| Compound | Symmetry | System | Method | Remark | Relaxation volume at charge +1, Fermi level at the top of the valence band [Å3] | Relaxation volume in charge state +1 with the Fermi level at the conduction band minimum [Å3] |
|---|---|---|---|---|---|---|
| alpha-Al2O3 | R-3c | Ni interstitial, ground-state configuration in each charge state | r2SCAN meta-GGA | not checked against measurements | 10.7 | 18.7 |